Calculated properties

Formula, Symmetry, Case, Functional, Remark, Result
InAs, F-43m, "antiphase boundary on (110), after sliding sideways from the ideal structure, with 10×10²⁰ free holes per cm³", r2SCAN meta-GGA, -, expansion normal to the fault plane 0.018 Å
a shorted capacitor of polar (Pca21) Hf0.5Zr0.5O2 (001) between Ti-ended TiN(111) electrodes, -, "8 cation planes thick, ordered alloy, rock-salt TiN strained to fit the film, abrupt single-domain model, polarization counted from cubic fluorite, polarized from bottom to top, with one O vacancy between cation planes 1 and 2 from the bottom, on a site that is fourfold in the bulk, one per 79 Å², neutral cell", spin-polarized r2SCAN+rVV10 on geometries relaxed without spin, not checked against measurements; the film became distorted at an interface, uncorrected E_vac relative to O2 at 0 K 6.37 eV
amorphous In-Ga-Zn-O (In:Ga:Zn = 2:2:1), -, "O atom (bonded to 1 In, 1 Ga and 1 Zn at 1.80 to 2.15 Å), quenched structure 7, no defects", r2SCAN meta-GGA, "such values missed their lab check; a learned potential made the glass; the sign means little, as η is near 1", C_Q(¹⁷O) 4.77 MHz; asymmetry ηQ of the quadrupole coupling tensor 0.94
amorphous In-Ga-Zn-O (In:Ga:Zn = 4:1:1), -, "O atom (bonded to 3 In; 2.77 Å from the defect) at an O vacancy holding one H (charge -1; as H on metal; the missing O was bonded to 3 In and 1 Zn; nearest metals Ga at 1.7 Å, In at 1.7 Å, In at 2.5 Å, In at 2.9 Å and Zn at 3.2 Å)", HSE06 on r2SCAN geometries, "such values missed their lab check; a learned potential made the glass; metals trap two of the electrons, and in HSE06 such forms are almost never as stable as charge +1; the sign means little, as η is near 1", C_Q(¹⁷O) 3.36 MHz